Calculated properties

Crystal, Symmetry, Method, Remark, E_f [eV per atom]
TiRhCuSn, F-43m, HSE06, -, -0.61
Ga3AlP3As, Cm, AM05, doubtful: it includes the strain energy of another functional's geometry, -0.41
PSeCl, P3m1, MS0, doubtful: it includes the strain energy of another functional's geometry, -0.05
TaNi, P4/mmm, RPA@r2SCAN, -, -0.13
BaMg6In2, P4/mmm, PET-OMat-S (machine-learned potential), -, -0.16
InAlTe3, P21/m, PET-OMAD-S+D3(BJ) (machine-learned potential), doubtful: it relaxed to a cell whose proportions differ from the given one's by over 8%, -0.22
TaFeIr2, I-4m2, optB88-vdW, not the ground state; doubtful: it includes the strain energy of another functional's geometry, -0.39
SnPbAuCl7, P1, PET-MAD-S 1.6 (machine-learned potential), -, -0.96
RbGaGe, P63/mmc, rSCAN, -, -0.24
BaSrPtGa, R3m, OFR2, -, -0.68
Zn4HgSeTe4, I-4, MS0, doubtful: it includes the strain energy of another functional's geometry, -0.44
InB4AsSb4, R3m, AM05, doubtful: it includes the strain energy of another functional's geometry, 0.35
In2P2S2TeSe5, P1, SCAN+rVV10, doubtful: it includes the strain energy of another functional's geometry, -0.32
RbBeCl3, Cmc21, r2SCAN+D3(BJ), -, -1.99
BaMgO2, P4/nmm, r²SCAN, -, -2.83
Ba4RhAsBrCl, P2/m, WC, -, -1.50
HfTa2, P-6m2, rev-vdW-DF2, -, 0.25
ZrPt2S3Se3, P3m1, vdW-DF, doubtful: it includes the strain energy of another functional's geometry, -0.69
CaNi2P2, I4/mmm, PBEsol, -, -0.95
Zn3Se2Te, P3m1, HSE06, -, -0.76
Ti2NiB2, P4/mbm, rMS-RPBEl, -, -0.74
Ni3Rh, Pm-3m, HSE06, -, -0.10
CaZn2Ge2, C2/m, MACE-MPA-0 (machine-learned potential), doubtful, -0.34
RbCaIrH6, F-43m, r²SCAN, -, -0.54